First-principles data

crystal; space group; system; functional; remark; initial-state N 1s core-level shift ΔEB with respect to the perfect crystal for the atom at 0.8 Å from the defect centre [eV]; initial-state N 1s core-level shift ΔEB with respect to the perfect crystal for the atom at 3.0 Å from the defect centre [eV]; N 1s binding-energy shift from the defect-free crystal in the initial-state approximation (average of 2 atoms 3.1 Å from the defect center) [eV]; initial-state chemical shift of the nitrogen 1s binding energy, referenced to the perfect host, for the atom with the 3rd highest value among 3 distinct kinds located 3.2 Å from the centre of the defect [eV]; nitrogen 1s initial-state chemical shift in binding energy, referenced to the perfect lattice, for the atom with the 2nd highest value among 3 distinct kinds lying 3.2 Å from the centre of the defect [eV]; nitrogen 1s initial-state core-level shift (CLS) in binding energy with respect to the pristine crystal, for the one atom with the highest value among 3 inequivalent types 3.2 Å from the center of the defect [eV]
wurtzite gallium mononitride; P63mc; P_N-N_i pair, charge state -1; r²SCAN; such values missed their lab check; -1.80; -0.93; -0.39; -0.98; -0.49; -0.43